Computed values

Mg substituting for Ir at the Σ3 (111)[1-10] symmetric tilt grain boundary in CsCl-type IrAl (most stable site, one solute atom per 0.62 nm²) was studied in r2SCAN, where its d$_{min}$(Mg-Ir) at the Mg solute equals 2.48 angstrom, its d$_{min}$(Mg-Al) at the Mg solute equals 2.64 angstrom, its Bader charge of the Mg solute equals 1.55 e and its Voronoi volume of the Mg solute equals 16.0 Å3.